Computed values

Task: estimate the RPBE//r²SCAN+rVV10 result for the reaction Ga* + 3 F* + CH3OH(g) → GaF2(OCH3)(g) + HF(g) at the added Ga atom (originally bonded to 6 F) on GaF3(01-12) plus one GaF3 unit (2.01 nm² slab cell) (remark: r2SCAN+rVV10 missed its lab check on which materials etch).
Answer: net reaction energy per atom removed 1.20 eV

Task: estimate the r²SCAN molecular dynamics result for the recoil ejection of Cl from the surface of initially clean Mo(100) surface with Cl at a coverage of 1.3 × 10¹⁴ cm⁻² (outermost surface Cl, 2-fold coordinated to Mo, one run after a 4.892 eV kick straight out along the normal, lateral cell area 0.79 nm², 0 K) (remark: the fragment may still share charge with the slab where its flight was stopped).
Answer: net potential-energy increase ΔEp after 10.19 fs 0.69 eV, net potential-energy increase ΔEp after 22.19 fs 1.77 eV, net potential-energy increase ΔEp after 36.3 fs 2.66 eV, net potential-energy increase ΔEp after 50.09 fs 3.21 eV and net potential-energy increase ΔEp after 69.33 fs 3.63 eV

Task: estimate the HISS result for Ni on Ti's site in anatase TiO2 (space group I41/amd) (net spin 1 μB at charge +1 and 0 μB at charge 0) (remark: the same atoms are lower as another defect; a lower electronic state was found; the host also self-traps holes; such values missed their lab check).
Answer: vertical optical ionization energy, hole to the valence band, initial charge state +1 2.87 eV

Task: estimate the binary-encounter-Bethe (BEB) theory on G0W0 levels//ωB97X-D3(BJ) result for gaseous InBr3(SMe2) (name: tribromo(dimethyl sulfide)indium) (remark: not checked against measurements).
Answer: electron-impact total ionization cross section (TICS) at 12 eV 1.73 Å², electron-impact total ionization cross section (TICS) at 15 eV 5.76 Å², electron-impact total ionization cross section (TICS) at 20 eV 12.1 Å², electron-impact total ionization cross section (TICS) at 30 eV 20.1 Å², electron-impact total ionization cross section (TICS) at 50 eV 26.0 Å² and electron-impact total ionization cross section (TICS) at 70 eV 26.6 Å²

Q: What does PBEsol at r²SCAN's lattice give for O-site N adjacent to Y-site Si in cubic Y2O3 (space group No. 206) (charge +3, C1 symmetry, local vibrational mode: the 3rd highest of 5) (remark: its lab check passed, but had no case like this)?
A: The mode frequency (harmonic) is 824 cm-1.

Task: estimate the HSE06+D3(BJ) result for H at an interstitial site near the interface between the WSe2 monolayer and its amorphous Al2O3 overlayer (at a depth of 0.4 Å inside the single-layer WSe2 measured from interface 2, with 1 O bond(s) in the +1 charge state and 1 Al bond(s) in the -1 charge state) (remark: one site in one model; includes a wider rearrangement of the stack; not converged with the cell's size; its depth differs with its charge; this method missed its lab check).
Answer: effective correlation energy U_eff at charge state 0 -2.24 eV

Task: estimate the CCSD(T)//ωB97X-D3(BJ) result for the gas-phase oxidative addition RhCl(PF3) + GeH4 → RhH(GeH3)Cl(PF3) (remark: the same calculation in ωB97M-V missed its lab check on transition metals' reaction enthalpies).
Answer: H(products) − H(reactants) at 298 K -198.6 kJ/mol

Task: estimate the DD-RSH-CAM result for Pd in an interstitial position in Mg3CdTe4 (space group No. 215) (alloy with ordered site occupancies).
Answer: closest palladium–tellurium distance, charge state +1 2.68 angstrom

Q: What does HSE06-D3(BJ)//r²SCAN+rVV10 give for the reaction Zn(N2H4)* + N2H4(g) → Zn(N2H4)2* at a top Zn atom (originally bonded to 5 F) on ZnF2(110) (1.65 nm² cell) (remark: not checked against measurements; a state may be metastable)?
A: The reaction energy for uptake of the ligand is -0.66 eV.

Task: estimate the r²SCAN+rVV10 result for the etch step *RuBr + *Br → RuBr2(g) (the Ru is an adatom, and takes Br from the terrace) on Ru(10-10) with 1.1 Br/nm² on the terrace (0.92 nm² slab cell) (remark: its electronic state is in doubt; r2SCAN+rVV10's magnetism here may be an artefact; the open-shell product is less sure).
Answer: ΔE_ZPE for the reaction to the separated products -0.03 eV

Task: estimate the PBE0-D3(BJ) on r²SCAN+rVV10 geometries result for the reaction Al-O + HBr → Al-Br + H-O of one molecule with one Al-O bond in a-Al3O3N (for one typical Al–O bond of length 1.79 Å, Al bound to 2 O and 2 N, departing O bound to 3 Al, Al–O–Al angles of 119° and 139° to this bond) (remark: the same calculation in r2SCAN+rVV10 missed its lab check on reaction energies; a learned potential made the glass; other bonds change too; the search is unsure in glasses with a metal; the molecule falls apart with no barrier; includes a lasting rearrangement of the glass).
Answer: reaction energy relative to the gas-phase molecule and the pristine glass (negative = exothermic) 3.36 eV

Q: What does BEEF-vdW on rev-vdW-DF2 geometries give for an ordered monolayer of the sulfonic acid C8H18O3S (R-SO3H → RSO3* + ½ H2, R = octyl) on bare (100)-oriented TiN surface (grafting density 4.48 molecules/nm², 2 per simulation cell) (remark: not checked against measurements)?
A: The average reaction energy per adsorbate (uncoated surface and gas as reference, negative = favourable) is -2.75 eV and the surface work function prior to functionalisation is 3.14 eV.

Q: What does RPBE give for a non-defective Hf-O bond near the HfO2-on-GaAs(110) interface (1.8 Å into the amorphous HfO2 from interface 1, the upper (110) face of GaAs against HfO2, total charge 0, reaction: Hf-O + H2 → Hf-H + H-O) (remark: one path at one site in one model; the products have a lower arrangement; not checked against measurements)?
A: The final-state energy relative to the isolated neutral site and gas-phase H2 is 1.71 eV.

Task: estimate the harmonic transition-state theory on r²SCAN+rVV10//rev-vdW-DF2 result for the reaction Cu(hfac)(cod)* → Cu(cyclo[CCH2CH2CHCHCH2CH2CH])(hfac)* + H* on Al-terminated θ-CuAl2(001) precovered with 3.8 C2H5 per nm² (1.83 nm² cell, cod: 1,5-cyclooctadiene, hfac: hexafluoroacetylacetonate) (remark: the same calculation in rev-vdW-DF2 missed its lab check on clean surfaces' barriers; the barrier may be too high, as the path starts above the reactants' lowest state; the surface itself rearranges; the layer rearranges into a higher form than its reference, and a lower one may exist; may be too fast, as any rise to the separated fragments isn't counted).
Answer: log10 of the unblocked reaction probability per gas-surface encounter at 300 °C (no blocking by the layer) 0.0

Q: What does r²SCAN give for Zr-site Bi in Pb2ZrTiO6 (space group No. 160) (remark: this charge state isn't settled)?
A: The closest bismuth–oxygen distance, charge state +1 is 2.05 angstrom, the Bi off-site displacement, q = +1 is 0.09 angstrom, the closest bismuth–oxygen distance, charge state -1 is 2.23 angstrom and the Bi off-site displacement, q = -1 is 0.04 angstrom.

Task: estimate the G0W0@ωB97X-D3(BJ)//ωB97X-D3(BJ) result for gaseous LaCl2(NiPr2) (name: dichloro(diisopropylamido)lanthanum) (remark: not checked against measurements).
Answer: ionisation energy of occupied level 13, counted from the highest, degenerate levels grouped 16.1 eV, ionisation energy of occupied level 14, counted from the highest, degenerate levels grouped 16.9 eV, ionisation energy of occupied level 15, counted from the highest, degenerate levels grouped 18.3 eV, ionisation energy of occupied level 16, counted from the highest, degenerate levels grouped 20.0 eV, ionisation energy of occupied level 17, counted from the highest, degenerate levels grouped 22.5 eV and ionisation energy of occupied level 18, counted from the highest, degenerate levels grouped 22.7 eV

Task: estimate the RPBE//rev-vdW-DF2 result for CH3C(CH)CH3 adsorbed on Al-terminated D023-ZrAl3(110) (remark: the same calculation in rev-vdW-DF2 missed its lab check).
Answer: energy of formation from CH4(g) and H2(g) 3.79 eV

Q: What does rev-vdW-DF2//r²SCAN+rVV10 give for BCl3(ads) on bare monoclinic-phase ZrO2(001) (0.93 intact molecules per nm²) (remark: not checked against measurements; the surface is metastable, as it has a lower form; at best metastable, as a reacted form is lower in r2SCAN+rVV10; a bond of the surface opens)?
A: The adsorption energy (negative if bound) is -2.64 eV.

Task: estimate the PBEsol on HSE06 geometries result for Hf-site Ta in ferroelectric orthorhombic HfO2 (charge 0, spin 1/2, about C1 symmetry, nucleus: Ta with 7 O at 2.02 to 2.25 Å, part of the defect and with the most spin) (remark: the electron may be partly the host's own).
Answer: local spin population from Voronoi analysis 0.598 electrons

Q: What does binary-encounter-Bethe (BEB) theory on G0W0 levels//ωB97X-D3(BJ) give for gaseous Bi(SiH3)2 (name: bis(silyl)bismuth) (remark: not checked against measurements)?
A: The electron-impact total ionization cross section (TICS) at 10 eV is 0.631 Å², the electron-impact total ionization cross section (TICS) at 12 eV is 1.97 Å², the electron-impact total ionization cross section (TICS) at 15 eV is 4.67 Å², the electron-impact total ionization cross section (TICS) at 20 eV is 8.61 Å², the electron-impact total ionization cross section (TICS) at 30 eV is 13.2 Å² and the electron-impact total ionization cross section (TICS) at 50 eV is 15.3 Å².

Task: estimate the LAK on r²SCAN geometries result for Si3Ge (P-4m2) with N on 0.694% of the Si sites (2.5×10²⁰ cm⁻³) (ordered alloy, periodic array of neutral dopants, site beside 4 Si, at the undoped r2SCAN lattice, site symmetry m, no spin-orbit coupling) (remark: not checked against measurements).
Answer: energy of the conduction valley at 0.33 of the way from Γ to Z relative to the band edge in the undoped host 0.156 eV and doping-induced change in the energy of the electron valley at 0.33 along the Γ→Z line above the conduction band edge 0.020 eV

Q: What does B2GP-PLYP-D3(BJ)//ωB97X-D3(BJ) give for the gas-phase dissociation SeH(OSiMe3) → SeH + OSiMe3 (remark: not checked against measurements)?
A: The energy required to break the bond at T = 0 K is 2.71 eV.

Task: estimate the r²SCAN result for La-site Al adjacent to La-site Ge in A-type La2O3 (defect charge of -1) (remark: such values missed their lab check).
Answer: ΔEB(O 1s) relative to the perfect crystal (initial state, mean of 2 atoms 4.4 Å from the defect centre) -0.45 eV, initial-state O 1s core-level binding energy shift relative to the pristine crystal for an atom 4.5 Å from the defect center -0.31 eV, initial-state O 1s core-level binding energy shift relative to the pristine crystal for an atom 4.9 Å from the defect center -0.11 eV and initial-state O 1s core-level binding energy shift relative to the pristine crystal for an atom 5.3 Å from the defect center -0.39 eV

Q: What does RPBE give for F diffusion along the Σ5 (001) twist grain boundary in fcc Rh (remark: the same calculation in r2SCAN missed its lab check)?
A: The activation energy for diffusion along [310] (including any defect formation energy) is 1.43 eV, the activation energy for diffusion along [-130] (including any defect formation energy) is 1.43 eV, the activation energy in the easiest direction minus the bulk value is -0.89 eV and the minimum Qgb plus segregation energy, relative to lattice diffusion is -2.14 eV.